Simulation summary

1. Pb2BiNbO6 (Pmm2), at 4 GPa: mBJ electron band mass 1.55 m_0
2. ordered Si<sub>0.25</sub>Sn<sub>0.75</sub>Se<sub>2</sub> (#65), at 1 GPa: GGA-PBE (remark: doubtful) electronic density of states near the Fermi level (within about 0.4 eV) 0.462 states/eV per atom
3. L12 Au<sub>3</sub>Cu, -1% uniaxial strain along [001]: r²SCAN density ρ 16.83 g/cm^3, average nearest-neighbor distance 2.830 angstrom, smallest first-neighbour distance of copper 2.830 angstrom, longest center-to-vertex distance in the Cu coordination polyhedron 2.850 angstrom, mean transverse strain ε<sub>trans</sub> 0.440 %
4. WNbCN (Pmm2), on the lattice of TaNbCN: GGA-PBEsol electronic density of states near the Fermi level (within about 0.2 eV) 0.128 states/eV per atom